Compound & Case & Functional & Remark & Result \\
\hline
Si(111), with one H on each top Si atom & etch step (*Si)3SiH + I(g) → (*Si)3Si• + HI(g) (I• taking H), 1.15 nm² cell & rev-vdW-DF2//r2SCAN+rVV10 & not checked against measurements; the product is barely a minimum & desorption energy E$_{des}$ of the volatile product 0.23 eV \\
amorphous In-Ga-Zn oxide (In:Ga:Zn = 3:2:1) & O atom (bonded to 3 In and 1 Ga; 2.78 Å from the defect) at an O vacancy holding one H (charge -1; as H on metal; the missing O was bonded to 3 In and 1 Ga; nearest metals Ga at 1.6 Å, In at 1.7 Å, In at 2.3 Å, In at 2.5 Å and Ga at 3.7 Å) & LAK on r2SCAN geometries & such values missed their lab check; a learned potential made the glass; it may ionize in a larger cell; metals trap two of the electrons, and in HSE06 such forms are almost never as stable as charge +1 & NQCC C_Q for ¹⁷O 2.66 MHz \\
polar orthorhombic (Pca21) HfO2 with In on 12.5% of the cation sites and compensating vacancies on 3.12% of the O sites & stress-free, one quasi-random Hf28In4O62 cell & r2SCAN+rVV10 & - & ε$_r$^S (static, mean) 20.7; ε$_{11}$^S (static, a = long axis) 18.5; low-frequency dielectric constant along [010], clamped cell 20.8; static dielectric constant along the polar c axis at fixed strain 22.8 \\
the reaction PO* → O* + P* on Rh(211) & - & harmonic transition-state theory on RPBE//rev-vdW-DF2 & - & log10 of the rate constant of the forward reaction in s⁻¹ at 200 °C 1.4; log10 of the rate constant of the forward reaction in s⁻¹ at 300 °C 3.3; log10 of the rate constant of the forward reaction in s⁻¹ at 400 °C 4.7; 300 °C reverse rate constant per site at unit coverages, log10(k/s⁻¹) 2.4 \\
gas-phase reaction TaCl3 → TaCl2 + Cl & - & ωB97M(2)//PBE0-D3(BJ) & a ground state's spin is unsure & bond dissociation enthalpy, ΔH_298 462.6 kJ mol⁻¹ \\
gas-phase dissociation FeCpH(CO)⁺ (rearranged) → FeCpH⁺ (rearranged) + CO & - & ωB97M-V//ωB97X-D3(BJ) & not checked against measurements & energy change on dissociation at 0 K 1.43 eV \\
wz-AlN:Zn,Ti with 16.7% Zn and 16.7% Ti as percentages of all cation sites & film orientation (0001), +1% biaxial strain, single quasi-random Al$_{32}$Zn$_8$Ti$_8$N$_{48}$ supercell, mono-domain & LDA & not checked against measurements & stress-form piezoelectric constant (e33) 2.15 C/m²; stress-form piezoelectric constant (e31) -0.56 C/m²; stress-form piezoelectric constant (e15) -0.22 C/m²; e$_{31}$,f -1.64 C/m² \\
ReF6 adsorbed on α-cristobalite SiO2(101) with 4.9 single silanols per nm² & coverage 0.61 per nm², intact & r2SCAN+rVV10 & - & deformation energy of the surface 0.01 eV; molecular deformation energy on adsorption 0.01 eV; interaction energy (E$_{int}$) of the distorted fragments, adsorbate and surface -0.42 eV; nonlocal correlation contribution to the adsorption energy (dispersion) -0.25 eV \\